* orthorhombic PdTaSi (space group Pnma, #62): DFT (PBEsol) elastic Debye temperature 374.3 K